Crystal; Symmetry; Functional; Bulk modulus B [GPa]; measured
cubic strontium indium oxide SrIn2O4; Fd-3m; r2SCAN meta-GGA; 129; -
hexagonal sodium rhodium antimonide NaRh6Sb4; P-6m2; r²SCAN+rVV10; 160; -
orthorhombic magnesium beryllium selenide MgBe2Se3; Cmc21; r²SCAN+rVV10; 69; -
cubic Ca3Al2Si3O12; Ia-3d; r2SCAN meta-GGA; 171; bulk modulus = 166.6 GPa (grossular garnet, 300 K, isothermal)
tetragonal strontium palladium phosphide SrPd4P2; P42/mnm; r2SCAN meta-GGA; 123; -
Cu2MgSnTe4; I-42m; r2SCAN meta-GGA; 47; -
cubic scandium magnesium nitride Sc6Mg2N; Fm-3m; r2SCAN meta-GGA; 65; -
rhombohedral cadmium indium sulfide Cd3In2S6; R3; r²SCAN+rVV10; 37; -
tetragonal vanadium boride V2B; I4/m; r2SCAN meta-GGA; 252; -
tetragonal cesium magnesium tin telluride Cs2MgSnTe4; I-42m; r²SCAN+rVV10; 19; -
KTeF5; Pbcm; r²SCAN+rVV10; 18; -
orthorhombic Cu2SiTe2Se; Cmc21; r²SCAN+rVV10; 65; -